DFT results

Within transition-state theory on rev-vdW-DF2//r2SCAN+rVV10, the reaction Br* + H* → HBr(g) (recombinative desorption) at the two atoms of the upper terrace's last dimer (Ge-Br and Ge-H) on H-covered Si(001)-(2×1) with rebonded SB step edges, apart from the reacting sites (4.73 nm² surface cell) (remark: r2SCAN+rVV10 missed its lab check on barriers; a lower path may exist; the products lie above the transition state; the saddle may be that of another motion) is found to have a log10 of the rate constant of crossing the barrier in s⁻¹ (400 °C) of 1.4, a log10 of the rate constant of crossing the barrier in s⁻¹ (600 °C) of 4.4, a log10 of the rate constant of crossing the barrier in s⁻¹ (800 °C) of 6.3 and a log10 of the rate constant of crossing the barrier in s⁻¹ (1000 °C) of 7.6.